{"compound": "cubic Ru₂SrBaO₆", "space_group": "Fm-3m", "system": "-1.5% (111) biaxial strain", "method": "SevenNet-0 (machine-learned potential)", "ΔE vs. the undeformed cell [meV atom⁻¹]": 4.513, "mean in-plane stress σ_∥ (positive = tensile) [GPa]": -3.754}
{"compound": "orthorhombic Sn₈AuNi", "space_group": "C222", "system": "+2% (001) biaxial strain", "method": "MACE-MPA-0 (machine-learned potential)", "ΔE vs. the undeformed cell [meV atom⁻¹]": 5.197, "mean in-plane stress σ_∥ (positive = tensile) [GPa]": 1.626}
{"compound": "tetragonal CdCu₂SiSe₄", "space_group": "I-4", "system": "(001) in-plane biaxial strain of +2.4%, no out-of-plane cell relaxation", "method": "DFT-PBEsol", "ΔE vs. the undeformed cell [meV atom⁻¹]": 10.51, "mean in-plane stress σ_∥ (positive = tensile) [GPa]": 3.111}
{"compound": "hexagonal Hf₂P", "space_group": "P-62m", "system": "+1.5% (0001) biaxial strain", "method": "MACE-MPA-0 (machine-learned potential)", "ΔE vs. the undeformed cell [meV atom⁻¹]": 6.174, "mean in-plane stress σ_∥ (positive = tensile) [GPa]": 3.574}